First-principles data

Compound & Space group & Case & Theory & Remark & Substitutional energy [eV] \\
\hline
ordered V$_3$Sn$_{0.5}$Ge$_{0.5}$ & Pm$\bar{3}$, #200 & antimony-for-tin substitution, 1-in-4 replacement & LDA & doubtful: it includes the strain energy of another functional's geometry & -0.64 \\
TiS$_3$ & P2$_1$/m, #11 & hafnium-for-titanium substitution, 1-in-8 replacement & r²SCAN+D3(BJ) & - & -0.91 \\